DFT results

With non-SCC DFTB+LJ (tight binding), we obtain for a (11-20)-oriented surface of w-boron nitride (space group P6_3mc, No. 186) (d_slab = 7.6 Å) a surface energy of 1.46 J/m2.
Calculations on Ir2MgSi (space group Fm-3m, No. 225) with optB88-vdW (remark: doubtful: it includes the strain energy of another functional's geometry) yield a formation energy of -0.35 eV/atom.
With HSE06@PBE, we obtain for the (11-20) surface of CdZnTe2 (space group P3m1) (4.5 Å film) an electron affinity of 2.97 eV.
Calculations on PtCoO2 (space group R-3m) with DFT-PBEsol yield a mean Fermi velocity of 5.983 10⁵ m/s.